r2SCAN predicts that monoclinic Tm2OS2 (P2_1/c, #14) has an average longitudinal optical (LO) phonon energy of 44 meV.
r²SCAN with spin–orbit coupling predicts that trigonal Pd3P2Se6S2 (P-3m1, #164) (remark: The undoped crystal's own electrons and holes change the coefficient by 10 μV/K or more up to 10¹⁸ per cm³ at 900 K, and the second set's often at heavier doping and lower temperature too. Those values hang on the gap, and on giving electrons and holes the same relaxation time. r2SCAN usually makes a gap too narrow. HSE06 gives these bands a gap of 2.07 eV) has an intrinsic S at 900 K of -584 uV/K.
HSE06 with spin–orbit coupling gives p-type carriers in monoclinic Zn3TeS2 (Cc, #9) a peak relaxation-time-normalized power factor at 300 K of 7.0 ×10¹⁰ W/(m K² s), a peak relaxation-time-normalized power factor at 600 K of 19 ×10¹⁰ W/(m K² s) and a peak relaxation-time-normalized power factor at 900 K of 30 ×10¹⁰ W/(m K² s).
r²SCAN with spin–orbit coupling predicts that holes in Ba5Au2O8 (I4/mmm) has a peak relaxation-time-normalized power factor at 300 K of 9.0 ×10¹⁰ W/(m K² s), a peak relaxation-time-normalized power factor at 600 K of 20 ×10¹⁰ W/(m K² s) and a peak relaxation-time-normalized power factor at 900 K of 25 ×10¹⁰ W/(m K² s).
r2SCAN predicts that orthorhombic Cu2SiSe2S (Cmc2_1, #36) has a static relative permittivity of 11.
r2SCAN predicts that monoclinic CuNbTe2 (P2_1/m, #11) has a dν/dP of the highest-wavenumber mode of 2.2 cm-1/GPa, a Grüneisen parameter of the highest-frequency mode of 0.59, a minimum Grüneisen coefficient of vibrational modes with wavenumbers of at least 50 cm-1 of 0.59 and a bulk modulus of 68 GPa.
r²SCAN+rVV10 predicts that monoclinic Sr2SiSe2S2 (P2_1/m, #11) has a root-mean-square displacement of selenium atoms along a at 298 K of 0.112 Å, an rms displacement of Se along the b axis at 298 K of 0.156 Å, a 298 K rms displacement ⟨u_c²⟩^(1/2) of selenium atoms of 0.097 Å, a root-mean-square displacement of sulfur atoms along a at 298 K of 0.111 Å, an rms displacement of S along the b axis at 298 K of 0.094 Å and a 298 K rms displacement ⟨u_c²⟩^(1/2) of sulfur atoms of 0.114 Å.
PBEsol predicts that tetragonal Co2Pd (I4/mmm, #139) has a current-weighted electron mean free path at 300 K of 53 nm and a spin polarisation of the current towards the majority spin of 87 %.
r2SCAN gives double perovskite LiNd2OsO6 (T = 600 K) a frequency at 50% cumulative lattice thermal conductivity for 100 nm grains of 57 cm^-1 and a frequency at 90% cumulative lattice thermal conductivity for 100 nm grains of 165 cm^-1.
r2SCAN gives monoclinic Ga2Ge2O7 (C2/m, #12) a computed Eg^dir of 3.43 eV.
HSE06 with spin–orbit coupling predicts that conduction electrons in triclinic ZnGaAlTeSe3 (P1, #1) has a S (900 K, doping 1e+18 cm⁻³) of -567 uV/K, a S (900 K, doping 1e+19 cm⁻³) of -376 uV/K, a S (900 K, doping 1e+20 cm⁻³) of -217 uV/K and a S (900 K, doping 1e+21 cm⁻³) of -108 uV/K.
PBEsol+U predicts that triclinic SrFeIrO5 (P-1, #2) (remark: without LO-TO splitting) has an ω_max(Γ) of 750 cm^-1.